Crystal	Symmetry	System	Method	Partial charge on oxygen from Bader analysis [e]	Oxygen atomic volume V from Bader partitioning [Å^3]
tantalum hemicarbide (Ta2C)	P-3m1, No. 164	oxygen trapped by the tantalum vacancy, O next to 5 Ta and 1 C, host C displaced off the lattice sites	DFT (r2SCAN)	-1.33	9.8